| crystal | space group | case | theory | remark | result |
|---|---|---|---|---|---|
| lanthanum yttrium scandium oxide (La2YScO6) | No. 146 | - | SevenNet-0 (machine-learned potential) | - | Debye temperature (elastic) 388.6 K |
| beryllium mercury sulfide (BeHgS2) | No. 26 | - | PET-OMAD-S (machine-learned potential) | - | VRH shear modulus G 31.45 GPa; Hill Young's modulus EH 82.57 GPa; polycrystalline Poisson's ratio ν (Hill average) 0.313; aggregate compressional wave velocity VP 4.382 km s⁻¹; shear sound speed (polycrystalline) 2.288 km s⁻¹; Debye temperature (elastic) 286.0 K |
| zirconium vanadium nitride (ZrVN) | No. 156 | - | WC | - | volume 13.1 Å^3/atom |
| Ru-Ag-Cu compound Ru2AgCu3 | No. 38 | - | PET-OMat-S (machine-learned potential) | - | heat of formation 0.44 eV/atom |
| Zr8TaW | P-1 | - | DFT-r2SCAN | - | compression modulus 98 GPa |
| silver platinum fluoride (Ag2PtF6) | No. 148 | shear strain of +0.75% between the [1-100] and [0001] directions | DFT-PBEsol | - | calculated minimum vertical band gap 2.277 eV |
| Na2FrAsS4 | No. 121 | - | DFT-PBEsol | - | compression modulus 23 GPa |
| cesium rubidium potassium selenide (CsRbK2Se2) | No. 99 | - | PET-MAD-S 1.6 (machine-learned potential) | - | compression modulus 15 GPa |
| Sc-Au-In compound Sc2AuIn | No. 123 | - | DFT-PBEsol | - | heat of formation -0.67 eV/atom |
| Nb-Fe compound Nb5Fe | No. 123 | - | MACE-MPA-0 (machine-learned potential) | - | second-order elastic constant C44 14.42 GPa; polycrystalline Poisson's ratio ν (Hill average) 0.430; aggregate compressional wave velocity VP 5.125 km s⁻¹; shear sound speed (polycrystalline) 1.797 km s⁻¹; Debye temperature (elastic) 236.5 K |
| scandium indium gallium nitride (ScIn4GaN6) | No. 12 | - | DFT-r2SCAN | - | effective mass of electrons 0.12 m_0 |
| Ba2TaSnO6 | P4/mmm | at 12 GPa | DFT-PBEsol | - | volume 13.1 Å^3/atom |
| Si3CN4 | No. 6 | - | r2SCAN+D3(BJ) | - | total (electronic + ionic) dielectric constant 8.5 |
| GaAl2B2P5 | No. 8 | - | DFT-PBEsol | - | aggregate compressional wave velocity VP 8.082 km s⁻¹; shear sound speed (polycrystalline) 4.780 km s⁻¹; Debye temperature (elastic) 620.5 K |
| In4GaP4As | Imm2 | - | GFN1-xTB (tight binding) | - | volume 25.8 Å^3/atom |
| TiSTe | No. 187 | - | HSE06+D3(BJ) | - | net magnetization 0.02 μB/atom |
| Co4Pt | I4/m | - | DFT-HSE06 | - | N(E) within ~0.4 eV of EF 0.299 states/eV per atom; DOS spin polarization near EF -25.67 %; largest atomic spin magnetic moment 2.184 μ_B |
| copper selenophosphate | No. 215 | - | DFT (LDA) | without LO-TO splitting | highest Γ-point phonon frequency 314 cm^-1 |
| SiGeS2Se2 | P1 | - | DFT (LDA) | - | maximum zone-centre vibrational frequency of the computational cell 530.7 cm^-1; ΔE_mix vs. Cc GeSSe and Cc SiSSe -3.978 meV/atom |
| W-Ti-Ru compound WTi2Ru5 | No. 42 | at the lattice parameters of WMo2Ru5 | DFT-r2SCAN | - | calculated bandgap 0.00 eV |
| hafnium titanium nitride (Hf2TiN) | No. 65 | - | r2SCAN+SOC | - | N(E) within ~0.2 eV of EF 0.583 states/eV per atom; Fermi velocity averaged over the Fermi surface 3.139 10⁵ m/s |
| Mn-Ni-Ga compound MnNiGa | No. 107 | - | DFT-r2SCAN | - | net magnetization 1.40 μB/atom |
| bismuthinite (bismuth sulfide) | No. 62 | uniaxial [001] strain of -2.4% | r2SCAN+D3(BJ)-ATM | - | strain energy per atom 2.622 meV/atom; applied uniaxial stress (σ > 0 for tension) -1.405 GPa |
| GeSi7 | No. 8 | - | GW (G0W0 from r2SCAN) | - | calculated bandgap 1.19 eV |